| compound | case | method | remark | result |
|---|---|---|---|---|
| low-density amorphous InGaZnO₄ (5.53 g/cm³) | Ga atom (neighbours O at 1.76, 1.77 and 1.80 Å; nearest metal Ga at 2.94 Å; 2.39 Å from the defect) at an O vacancy (charge +2; the missing O was bonded to 1 In, 1 Ga and 2 Zn; nearest metals Ga at 2.4 Å, In at 2.5 Å, Zn at 2.5 Å, Zn at 2.8 Å and Ga at 3.2 Å) | r²SCAN | such values missed their lab check; a learned potential made the glass | C_Q (e²qQ/h) of ⁷¹Ga 63.4 MHz; asymmetry η_Q of the quadrupole coupling tensor 0.20 |
| amorphous Ga2O3 | Ga atom (bonded to 4 O; to 5 O without the defect; 3.34 Å from the defect) at an O vacancy (charge 0; the missing O was bonded to 3 Ga; nearest metals Ga at 1.3 Å, Ga at 1.7 Å, Ga at 3.0 Å, Ga at 3.2 Å and Ga at 3.3 Å) | r²SCAN | such values missed their lab check; a learned potential made the glass; includes a lasting rearrangement of the glass | C_Q (e²qQ/h) of ⁷¹Ga -15.4 MHz; asymmetry η_Q of the quadrupole coupling tensor 0.06 |
| a-In–Ga–Zn–O with cation ratio In:Ga:Zn = 2:2:1 | Ga atom (bonded to 5 O at 1.84 to 2.05 Å), pristine structure from quench run 1 | r2SCAN with semicore states | such values missed their lab check; a learned potential made the glass | C_Q (e²qQ/h) of ⁷¹Ga -31.1 MHz |
| a-In–Ga–Zn–O with cation ratio In:Ga:Zn = 4:2:3 | Ga atom (bonded to 4 O; 3.71 Å from the defect) at an O vacancy (charge 0; the missing O was bonded to 1 In, 1 Ga and 2 Zn; nearest metals Ga at 1.7 Å, Zn at 1.9 Å, Zn at 2.0 Å, In at 2.9 Å and Ga at 3.2 Å) | r²SCAN | such values missed their lab check; a learned potential made the glass | C_Q (e²qQ/h) of ⁷¹Ga -8.2 MHz; asymmetry η_Q of the quadrupole coupling tensor 0.17 |
| a-In–Ga–Zn–O with cation ratio In:Ga:Zn = 1:1:2 | Ga atom (bonded to 4 O at 1.83 to 1.88 Å), pristine structure from quench run 5 | LAK on r2SCAN geometries | such values missed their lab check; a learned potential made the glass | C_Q (e²qQ/h) of ⁷¹Ga -9.3 MHz |
| a-In–Ga–Zn–O with cation ratio In:Ga:Zn = 2:1:1 | Ga atom (bonded to 5 O at 1.85 to 1.99 Å), pristine structure from quench run 6 | HSE06 on r2SCAN geometries | such values missed their lab check; a learned potential made the glass | C_Q (e²qQ/h) of ⁷¹Ga 8.2 MHz |